Simulation summary

According to PBEsol+SOC, Sn₂Ge₂SeTe₃ [Cm, no. 8] has a computed VBM–CBM gap of 0.21 eV.